DFT results

orthorhombic WZrMo2Se8 in Pmm2 / PBE (remark: doubtful: it includes the strain energy of another functional's geometry) / energy of mixing from WMo3Se8 and WZr3Se8 in the Pmm2 structure: 39.08 meV/atom